First-principles data

## Ba₃O₃SnTe [P6₃mc]
r2SCAN with independent particles and HSE06's gap, where absorption reaches 1 per μm results
remark: 0.40 eV above the gap
optical absorption edge taken at α = 1 μm⁻¹: 2.87 eV